Computed values

Compound; Case; Method; Remark; Result
amorphous HfO2 with 6.7 OH per nm²; "tetrakis(dimethylamido)hafnium adsorbed on a full inhibitor layer of 1-hexyne (bound by BuCCH + OH* → C6H9* + H2O; 5.0 per nm²), 1.19 nm² cell"; transition-state theory on ωB97M-V//r2SCAN+rVV10; "not checked against measurements; one patch of a glass that a learned potential made; with estimated vibrations"; "Arrhenius activation energy of molecular desorption at 250 °C 0.77 eV; log10 of the molecular desorption rate constant in s⁻¹ at 150 °C 10.0; log10 of the molecular desorption rate constant in s⁻¹ at 250 °C 11.7; log10 of the molecular desorption rate constant in s⁻¹ at 350 °C 12.9"
Si₀.₅Ge₀.₅(100) whose mixed Si-Ge dimers bear OH on Si and H on Ge, on alternating sides of the row; reaction O-H* + MoCl5 → O-MoCl4* + HCl, lateral cell area 1.22 nm², under 10 Pa of gas; transition-state theory on r2SCAN+rVV10; "this method missed its lab check on sticking probabilities; one random arrangement of the alloy"; "Arrhenius activation energy of the reaction from the adsorbed state at 250 °C 0.55 eV; log₁₀ of the Arrhenius prefactor for the surface reaction starting from the adsorbed state, in s⁻¹, at 250 °C 12.3; log10 of the first-order rate constant for reaction of the adsorbed species, in s⁻¹, at 250 °C 7.0; log10 of the back-reaction rate constant in s⁻¹ at 250 °C 10.6; log10 of the reaction probability at 250 °C 0.0"
bare Ru(0001) compared with GaN(0001) (0.75 ML OH and 0.25 ML H₂O on the top-layer Ga sites); initial uptake of tricarbonyl(trimethylenemethane)ruthenium with no inhibitor, precursor pressure of 10 Pa; transition-state theory on rev-vdW-DF2//r2SCAN+rVV10 (no better than guessing on published processes); "this method missed its lab check on sticking probabilities; first steps on ideal surfaces, not a film's selectivity; the limits are for a further step that takes 1 s or no time; the slab has a lower form; this approach missed its lab check on selectivity; uptake on Ru(0001) may be too high"; "lower limit of log10 of the uptake-rate ratio Ru(0001)/GaN at 150 °C 16.5; lower limit of log10 of the uptake-rate ratio Ru(0001)/GaN at 250 °C 14.3; lower limit of log10 of the uptake-rate ratio Ru(0001)/GaN at 350 °C 12.8; upper bound for the uptake rate on Ru(0001) relative to that on GaN, as log10, at 150 °C 20.5; upper bound for the uptake rate on Ru(0001) relative to that on GaN, as log10, at 250 °C 17.3; upper bound for the uptake rate on Ru(0001) relative to that on GaN, as log10, at 350 °C 15.1"
Mo (110), bare; "MoCl5 adsorbed on a full inhibitor layer of hexanethiol (bound by HexSH → C6H13S* + ½ H2; 5.9 per nm²), less one molecule per cell,, cell footprint 1.54 nm²"; optB88-vdW//r2SCAN+rVV10; "not checked against measurements; it binds more strongly between the inhibitors; the adsorbed precursor is ionized, so this holds only at about one per cell; the reference layer relaxed to a lower form"; molecular adsorption energy, E(surface + molecule) − E(surface) − E(molecule) -1.67 eV
W (110), bare; "bis(acetylacetonato)dioxomolybdenum adsorbed on a full inhibitor layer of acetic acid (bound by AcOH → C2H3O2* + ½ H2; 7.4 per nm²), less one molecule per cell,, cell footprint 1.48 nm²"; transition-state theory on rev-vdW-DF2//r2SCAN+rVV10; "not checked against measurements; with estimated vibrations"; log10 of the molecular desorption rate constant in s⁻¹ at 150 °C 12.4
clean C54-TiSi₂(001); "reaction [C2H5O]* + Hf(NMe2)4 → NMe2* + [C2H5O]Hf(NMe2)3 (Hf(NMe2)4 = tetrakis(dimethylamido)hafnium) at a full inhibitor layer of ethanol (bound by EtOH → C2H5O* + H*; 5.1 per nm²), lateral cell area 1.57 nm², under 10 Pa of gas"; transition-state theory on r2SCAN+rVV10; "not checked against measurements; a surface atom is drawn up, over an unknown barrier; from a constrained structure, not a true saddle; includes a rearrangement of the surface; the slab has a lower form; the top may be a constrained point on the way into the layer; with estimated vibrations"; "Arrhenius activation energy of the reaction from the adsorbed state at 250 °C 0.94 eV; log₁₀ of the Arrhenius prefactor for the surface reaction starting from the adsorbed state, in s⁻¹, at 250 °C 8.1; log10 of the first-order rate constant for reaction of the adsorbed species, in s⁻¹, at 250 °C -1.0; log10 of the reaction probability at 250 °C -15.2"
bare TiN(100); "reaction Mo(CO)6 → Mo(CO)5* + CO* at a full inhibitor layer of iodoethane (bound by EtI → C2H5* + I*; 1.7 per nm²), less one molecule per cell,, 1.78 nm² cell"; r2SCAN+rVV10; "not checked against measurements; its electronic state is in doubt"; reaction energy with the products still adsorbed, referenced to the separated reactants -1.31 eV
OH-covered wurtzite CoO(0001) (5.7 bridging OH/nm²) as a model for the native oxide on Co; "reaction MoCl5 → MoCl4* + Cl* at a full inhibitor layer of butylphosphonic acid (bound by BuPO3H2 → PC4H10O3* + H*; 2.8 per nm²), less one molecule per cell,, cell footprint 1.40 nm²"; rev-vdW-DF2//r2SCAN+rVV10; "not checked against measurements; from a constrained structure, not a true saddle; its electronic state is in doubt; this method nearly closes the oxide's gap"; "TS energy relative to separated reactants -1.58 eV; barrier height measured from the adsorbed state 0.07 eV; transition-state destabilization by the inhibitor (positive if raised), inhibited minus uninhibited surface at their respective best sites 2.14 eV"
bare Ru(10-10); "reaction Ru(EtCp)2 → C14H17Ru* + H* (by C-H scission; Ru(EtCp)2 = bis(ethylcyclopentadienyl)ruthenium) at a full inhibitor layer of aniline (bound by aniline → C6H6N* + ½ H2; 3.3 per nm²), 0.92 nm² cell"; r2SCAN+rVV10; "not checked against measurements; r2SCAN+rVV10's magnetism here may be an artefact; the inhibitors move aside, over an unknown barrier"; "TS energy relative to separated reactants 1.32 eV; transition-state destabilization by the inhibitor (positive if raised), inhibited minus uninhibited surface at their respective best sites 4.82 eV; reaction energy with the products still adsorbed, referenced to the separated reactants 0.95 eV"
Mo native oxide, modeled as a-MoO₃ with 4.1 OH/nm²; "bis(ethylcyclopentadienyl)ruthenium adsorbed on a full inhibitor layer of butanethiol (bound by BuSH + OH* → C4H9S* + H2O; 4.1 per nm²), less one molecule per cell,, cell footprint 1.46 nm²"; r2SCAN+rVV10; "not checked against measurements; one patch of a glass that a learned potential made"; molecular adsorption energy, E(surface + molecule) − E(surface) − E(molecule) -0.99 eV
Cu (111), bare; "reaction HfCl4 → HfCl3* + Cl* at a full inhibitor layer of hexafluoroacetylacetone (enol) (bound by Hhfac → C5HO2F6* + ½ H2; 2.7 per nm²), lateral cell area 1.48 nm², under 10 Pa of gas"; transition-state theory on rev-vdW-DF2//r2SCAN+rVV10; "not checked against measurements; from a constrained structure, not a true saddle; the inhibitors move aside, over an unknown barrier; the top may be a constrained point on the way into the layer; with estimated vibrations"; log10 of the first-order rate constant for reaction of the adsorbed species, in s⁻¹, at 250 °C 3.4
Rh (111), bare; reaction SiMe3(NMe2) → SiMe3* + NMe2* (SiMe3(NMe2) = (dimethylamino)trimethylsilane), cell footprint 0.99 nm²; RPBE//r2SCAN+rVV10; "not checked against measurements; its electronic state is in doubt; r2SCAN+rVV10's magnetism here may be an artefact"; reaction energy with the products still adsorbed, referenced to the separated reactants 0.45 eV